DFT results

Tb2Au2In in P4/mbm
functional: r²SCAN
formation energy: -0.9 eV/atom

tetragonal Al1 Cu2 In1 Rh2 Ti2 in P-4m2
functional: r²SCAN
formation energy: -0.6 eV/atom

monoclinic Ba1 Cr1 O6 Te1 in C2
functional: r²SCAN
formation energy: -2.1 eV/atom

tetragonal La2MgTe4 (lanthanum magnesium telluride) in I-42d
functional: r2SCAN+rVV10
formation energy: -1.6 eV/atom

hexagonal Dy-Pd-Zn compound DyPdZn in P-62m
functional: r²SCAN
formation energy: -0.8 eV/atom

tetragonal Y-Sc-Cu-Ag compound YScCuAg in P4mm
functional: r²SCAN
formation energy: -0.3 eV/atom

monoclinic Ag-Ga-Al compound AgGa2Al6 in C2/c
functional: r²SCAN
formation energy: 0.1 eV/atom

orthorhombic CsOH·2H2O in Pca2_1
functional: r²SCAN
formation energy: -1.2 eV/atom

tetragonal Sr2Pd4As3 (strontium palladium arsenide) in I-4m2
functional: r²SCAN
formation energy: -0.9 eV/atom

monoclinic La-Co-Ni compound La4CoNi2 in C2/m
functional: r²SCAN
formation energy: -0.1 eV/atom

tetragonal Y2Pd3AlSi4 (yttrium palladium aluminum silicide) in P-4m2
functional: r²SCAN
formation energy: -0.9 eV/atom

monoclinic Ba2EuPaO6 (barium europium protactinium oxide) in P2_1/c
functional: r²SCAN
formation energy: -3.4 eV/atom